Pt5 Sc4 Y1 (P4/mmm) was studied in MACE-MPA-0 (machine-learned potential) (remark: without LO-TO splitting), where its highest phonon wavenumber at q = 0 (without LO–TO splitting) equals 251 1/cm. As1 Cs2 Eu2 Sb1 (P4mm) was studied in r2SCAN (remark: without LO-TO splitting), where its highest phonon wavenumber at q = 0 (without LO–TO splitting) equals 128 1/cm. Co1 Cu3 Ni4 (Cmm2) was studied in PET-OMat-S (machine-learned potential) (remark: without LO-TO splitting), where its highest phonon wavenumber at q = 0 (without LO–TO splitting) equals 286 1/cm. Within PET-OMAD-S+D3(BJ) (machine-learned potential), Be2 Hg1 Se3 (Cc) (remark: without LO-TO splitting) is found to have a highest phonon wavenumber at q = 0 (without LO–TO splitting) of 543 1/cm. wurtz-stannite Ag$_2$HgGeS$_4$ (Pmn2$_1$) was studied in MACE-MPA-0 (machine-learned potential) (remark: without LO-TO splitting), where its highest phonon wavenumber at q = 0 (without LO–TO splitting) equals 338 1/cm. Within PET-OMat-S (machine-learned potential), MgMnGe (P4/nmm) (remark: without LO-TO splitting) is found to have a highest phonon wavenumber at q = 0 (without LO–TO splitting) of 279 1/cm. Br1 H4 K5 (R$\bar{3}$m) was studied in PBEsol (remark: without LO-TO splitting), where its highest phonon wavenumber at q = 0 (without LO–TO splitting) equals 735 1/cm. LiPtNiGa (F-43m) was studied in LDA (remark: without LO-TO splitting), where its highest phonon wavenumber at q = 0 (without LO–TO splitting) equals 466 1/cm. CsCl-type TaMo (same cell size and shape as MoW) was studied in PET-OMat-S (machine-learned potential) (remark: without LO-TO splitting), where its highest phonon wavenumber at q = 0 (without LO–TO splitting) equals 241 1/cm. Cd1 Mg4 Se3 Te2 (Cm) was studied in PBEsol (remark: without LO-TO splitting), where its highest phonon wavenumber at q = 0 (without LO–TO splitting) equals 287 1/cm. ZrAl2 (P6222) was studied in HSE06 (remark: without LO-TO splitting), where its highest phonon wavenumber at q = 0 (without LO–TO splitting) equals 304 1/cm. Ba1 Bi2 Ge1 (Cmcm) was studied in PET-MAD-S 1.6 (machine-learned potential) (remark: doubtful: it relaxed to a cell whose proportions differ from the given one's by over 8%; without LO-TO splitting), where its highest phonon wavenumber at q = 0 (without LO–TO splitting) equals 127 1/cm. Cd1 Co4 Pt5 (P4/mmm) was studied in PBEsol (remark: without LO-TO splitting), where its highest phonon wavenumber at q = 0 (without LO–TO splitting) equals 264 1/cm. Within GFN1-xTB (tight binding), SiGe5 (P21/m) (remark: without LO-TO splitting) is found to have a highest phonon wavenumber at q = 0 (without LO–TO splitting) of 315 1/cm. Cd5 S2 Se1 Te2 (Cm) was studied in PET-OMAD-S (machine-learned potential) (remark: without LO-TO splitting), where its highest phonon wavenumber at q = 0 (without LO–TO splitting) equals 276 1/cm. Cd1 Sr5 (P4/mmm) was studied in PBEsol (remark: without LO-TO splitting), where its highest phonon wavenumber at q = 0 (without LO–TO splitting) equals 109 1/cm.